S segregated at the fcc Cu Σ5 (310)[001] symmetric tilt GB, with 1.24 solute atoms per square nanometre by DFT-PBEsol (remark: the same calculation in r2SCAN missed its lab check) => min. E$_{seg}$, E(most stable segregation site) − E(most stable site in bulk Cu) -0.93 eV